First-principles data

Formula; System; Functional; Remark; Result
amorphous Ga-Zn oxide (Ga:Zn = 1:2); "Zn atom (with a share of the trapped electrons; neighbours O at 1.98, 2.04 and 2.14 Å; nearest metal Ga at 2.43 Å; 1.54 Å from the defect) at an O vacancy holding one H (charge -1; as H on metal; the missing O was bonded to 1 Ga and 2 Zn; nearest metals Zn at 1.5 Å, Ga at 1.6 Å, Zn at 1.9 Å, Ga at 3.2 Å and Zn at 3.2 Å)"; LAK on r2SCAN geometries; "such values missed their lab check; a learned potential made the glass; metals trap two of the electrons, and in HSE06 such forms are almost never as stable as charge +1"; "electric quadrupole interaction constant C_Q(⁶⁷Zn) 25.6 MHz; asymmetry η_Q of the quadrupole coupling tensor 0.39"
amorphous In-Zn-O with In:Zn = 1:3; "Zn atom (bonded to 5 O; 3.58 Å from the defect) at an O vacancy holding one H (charge -1; as H on metal; the missing O was bonded to 1 In and 3 Zn; nearest metals In at 1.5 Å, Zn at 1.8 Å, Zn at 1.9 Å, Zn at 2.2 Å and In at 3.3 Å)"; r²SCAN; "such values missed their lab check; a learned potential made the glass; it may ionize in a larger cell; metals trap two of the electrons, and in HSE06 such forms are almost never as stable as charge +1"; "electric quadrupole interaction constant C_Q(⁶⁷Zn) -12.1 MHz; asymmetry η_Q of the quadrupole coupling tensor 0.18"
amorphous In-Zn oxide (In:Zn = 1:5); Zn atom (bonded to 4 O at 1.94 to 2.04 Å) (the higher in coupling of 2 such), defect-free, quenched sample 3; r2SCAN with semicore states; "such values missed their lab check; a learned potential made the glass"; electric quadrupole interaction constant C_Q(⁶⁷Zn) 25.1 MHz
amorphous Ga-Zn-O with Ga:Zn = 1:5; "Zn atom (bonded to 4 O; 2.56 Å from the defect) at interstitial H (charge +1; as a hydroxyl; nearest metals Zn at 2.4 Å, Zn at 2.6 Å, Zn at 3.1 Å, Ga at 3.1 Å and Zn at 3.1 Å)"; LAK on r2SCAN geometries; "such values missed their lab check; a learned potential made the glass"; electric quadrupole interaction constant C_Q(⁶⁷Zn) 17.4 MHz